We ran ωB97X-D3(BJ) on the gas-phase reaction HfCpCl3 + cyclo[CH2SiH2CH2SiH2] → Hf(CH2SiH2CH2SiH2(cyclo[CHCHCHCHCH]))Cl3 (second reactant: a molecular model of a carbosilane ring of two Si; surface modeled: a low-k organosilicate) (remark: another of the model's groups binds in the highest saddle, which may lie too low) and found that its activation entropy at 298 K and 1 bar relative to the separated reactants on the singlet surface is -199.7 J/(mol K) and its ZPE contribution to ΔH‡ relative to the separated reactants on the singlet surface is 3.3 kJ/mol.

We ran ωB97X-D3(BJ) on the gas-phase protolysis Ir(EtCp)(chd) + N2H4 → Ir(NH2NH)(chd) + EtCpH (EtCpH: 1-ethylcyclopentadiene, chd: 1,3-cyclohexadiene) and found that its activation entropy at 298 K and 1 bar relative to the separated reactants on the singlet surface is -162.4 J/(mol K) and its ZPE contribution to ΔH‡ relative to the separated reactants on the singlet surface is -10.3 kJ/mol.

When the gas-phase abstraction Mo((CH3)3CN)2(N(CH3)2)2 + H → Mo(CH3C(CH2)(CH3)N)((CH3)3CN)(N(CH3)2)2 + H2 is calculated with ωB97X-D3(BJ), the ΔS‡ (298 K, 1 bar, doublet path, vs. separated reactants) is -89.2 J/(mol K) and the ZPE correction to the doublet barrier height measured from the isolated reactants is -6.2 kJ/mol.

When the gas-phase protolysis MoO2Br2 + (CH3)3CNH2 → MoO2((CH3)3CNH)Br + HBr is calculated with ωB97X-D3(BJ), the activation entropy at 298 K and 1 bar relative to the separated reactants on the singlet surface is -177.1 J/(mol K) and the ZPE contribution to ΔH‡ relative to the separated reactants on the singlet surface is -11.6 kJ/mol.

When the insertion reaction MoF₆ + SiCl₂ → Mo(SiCl₂F)F₅ in the gas phase is calculated with ωB97X-D3(BJ), the activation entropy at 298 K and 1 bar relative to the separated reactants on the singlet surface is -145.9 J/(mol K) and the ZPE contribution to ΔH‡ relative to the separated reactants on the singlet surface is 3.1 kJ/mol.

When gas-phase silyl group transfer between HfCl₄ and SiHCl₃ producing Hf(SiCl₃)Cl₃ and HCl is calculated with ωB97X-D3(BJ), the activation entropy at 298 K and 1 bar relative to the separated reactants on the singlet surface is -159.0 J/(mol K) and the ZPE contribution to ΔH‡ relative to the separated reactants on the singlet surface is -5.8 kJ/mol.

We ran ωB97X-D3(BJ) on the gas-phase reaction Mo(cyclo[CH2CHCHCHCHCHCH])(CO)2 + SiH3NHSiH3 → MoH(cyclo[CH2CHCHCHCHCHCH])(N(SiH3)2)(CO)2 (second reactant: a molecular model of an imide bridge; surface modeled: silicon nitride) and found that its activation entropy at 298 K and 1 bar relative to the separated reactants on the singlet surface is -204.0 J/(mol K) and its ZPE contribution to ΔH‡ relative to the separated reactants on the singlet surface is -4.9 kJ/mol.

We ran ωB97X-D3(BJ) on the homogeneous gas-phase protolytic reaction between BCl₃ and NH₃ producing BCl₂NH₂ and HCl and found that its activation entropy at 298 K and 1 bar relative to the separated reactants on the singlet surface is -140.3 J/(mol K) and its ZPE contribution to ΔH‡ relative to the separated reactants on the singlet surface is -0.6 kJ/mol.

We ran ωB97X-D3(BJ) on the gas-phase protolysis Cu(Me-amd) + N2H4 → Cu(NH2NH) + HMe-amd (HMe-amd: N,N'-dimethylacetamidine, Me-amd: N,N'-dimethylacetamidinate) and found that its activation entropy at 298 K and 1 bar relative to the separated reactants on the singlet surface is -173.8 J/(mol K) and its ZPE contribution to ΔH‡ relative to the separated reactants on the singlet surface is -3.6 kJ/mol.

When the protonolysis channel of the gas-phase TiF₄ + CH₃CH(CH₃)OH reaction leading to Ti(CH₃CH(CH₃)O)F₃ + HF is calculated with ωB97X-D3(BJ), the activation entropy at 298 K and 1 bar relative to the separated reactants on the singlet surface is -164.6 J/(mol K) and the ZPE contribution to ΔH‡ relative to the separated reactants on the singlet surface is -5.1 kJ/mol.

We ran ωB97X-D3(BJ) on the gas-phase oxidative addition MoCp2 + CH3OH → MoH(CH3O)Cp2 and found that its activation entropy at 298 K and 1 bar relative to the separated reactants on the singlet surface is -191.2 J/(mol K) and its ZPE contribution to ΔH‡ relative to the separated reactants on the singlet surface is 0.5 kJ/mol.

When the metathesis reaction Al(C₂H₅)₃ + Si₂H₆ → AlH(C₂H₅)₂ + CH₃CH₂SiH₂SiH₃ in the gas phase is calculated with ωB97X-D3(BJ), the activation entropy at 298 K and 1 bar relative to the separated reactants on the singlet surface is -191.5 J/(mol K) and the ZPE contribution to ΔH‡ relative to the separated reactants on the singlet surface is 13.3 kJ/mol.

When the abstraction reaction In(CH₃)₃ + Cl → In(CH₂)(CH₃)₂ + HCl in the gas phase is calculated with ωB97X-D3(BJ), the ΔS‡ (298 K, 1 bar, doublet path, vs. separated reactants) is -123.5 J/(mol K) and the ZPE correction to the doublet barrier height measured from the isolated reactants is -12.1 kJ/mol.

When the addition channel of the gas-phase MoO₂Cl₂ + NH₃ reaction leading to Mo(NH₂O)(OH)Cl₂ is calculated with ωB97X-D3(BJ), the activation entropy ΔS‡ at 298 K and 1 bar (triplet pathway, relative to isolated reactants) is -133.2 J/(mol K) and the ΔZPVE from separated reactants to the transition state on the triplet PES is 5.9 kJ/mol.

We ran ωB97X-D3(BJ) on the gas-phase abstraction WF6 + H → WF5 + HF and found that its ΔS‡ (298 K, 1 bar, doublet path, vs. separated reactants) is -70.1 J/(mol K) and its ZPE correction to the doublet barrier height measured from the isolated reactants is 3.8 kJ/mol.

We ran ωB97X-D3(BJ) on the gas-phase oxidative addition Ir(MeCp) + H2O → IrH(MeCp)(OH) and found that its activation entropy at 298 K and 1 bar relative to the separated reactants on the singlet surface is -161.6 J/(mol K) and its ZPE contribution to ΔH‡ relative to the separated reactants on the singlet surface is -0.8 kJ/mol.

We ran ωB97X-D3(BJ) on the metathesis reaction SnCl₄ + Al(CH₃)₃ → Sn(CH₃)Cl₃ + Al(CH₃)₂Cl in the gas phase and found that its activation entropy at 298 K and 1 bar relative to the separated reactants on the singlet surface is -176.1 J/(mol K) and its ZPE contribution to ΔH‡ relative to the separated reactants on the singlet surface is 6.8 kJ/mol.

When the gas-phase protolysis Ir(acac)(CO)2 + HN(CH3)2 → Ir(N(CH3)2)(CO)2 + Hacac (Hacac: acetylacetone (enol), acac: acetylacetonate) is calculated with ωB97X-D3(BJ), the activation entropy at 298 K and 1 bar relative to the separated reactants on the singlet surface is -166.9 J/(mol K) and the ZPE contribution to ΔH‡ relative to the separated reactants on the singlet surface is -1.8 kJ/mol.

When the formation of Ru(SiH₂Cl)(dmbd)Cl(CO)₂ by gas-phase oxidative addition of SiH₂Cl₂ to Ru(dmbd)(CO)₂ (dmbd: 2,3-dimethylbutadiene) is calculated with ωB97X-D3(BJ), the activation entropy at 298 K and 1 bar relative to the separated reactants on the singlet surface is -199.7 J/(mol K) and the ZPE contribution to ΔH‡ relative to the separated reactants on the singlet surface is 4.7 kJ/mol.

We ran ωB97X-D3(BJ) on the gas-phase silylation SiCl4 + SiH2Cl2 → SiHCl2SiCl3 + HCl and found that its activation entropy at 298 K and 1 bar relative to the separated reactants on the singlet surface is -148.7 J/(mol K) and its ZPE contribution to ΔH‡ relative to the separated reactants on the singlet surface is -5.3 kJ/mol.

When the gas-phase reaction HfCp2Cl2 + HOSiH2OSiH2OH → Hf(OSiH2OSiH2OH)Cp2Cl + HCl (path: proton relay through the neighboring OH; second reactant: a molecular model of a pair of neighbouring silanols; surface modeled: silica) is calculated with ωB97X-D3(BJ), the activation entropy at 298 K and 1 bar relative to the separated reactants on the singlet surface is -222.6 J/(mol K) and the ZPE contribution to ΔH‡ relative to the separated reactants on the singlet surface is -8.0 kJ/mol.

We ran ωB97X-D3(BJ) on the gas-phase formation of IrH(acac)(NH₂)(CO) from Ir(acac)(CO) and NH₃ via oxidative addition (acac: acetylacetonate) and found that its activation entropy at 298 K and 1 bar relative to the separated reactants on the singlet surface is -152.2 J/(mol K) and its ZPE contribution to ΔH‡ relative to the separated reactants on the singlet surface is -2.2 kJ/mol.

We ran ωB97X-D3(BJ) on the gas-phase abstraction Ru(chd)(CO)3 + H → Ru(cyclo[CH2CHCHCHCHCH])(CO)3 + H2 (chd: 1,3-cyclohexadiene) and found that its ΔS‡ (298 K, 1 bar, doublet path, vs. separated reactants) is -90.5 J/(mol K) and its ZPE correction to the doublet barrier height measured from the isolated reactants is -6.9 kJ/mol.

When the gas-phase silylation MoH2Cp2 + SiH4 → MoH(SiH3)Cp2 + H2 is calculated with ωB97X-D3(BJ), the activation entropy at 298 K and 1 bar relative to the separated reactants on the singlet surface is -155.4 J/(mol K) and the ZPE contribution to ΔH‡ relative to the separated reactants on the singlet surface is -0.6 kJ/mol.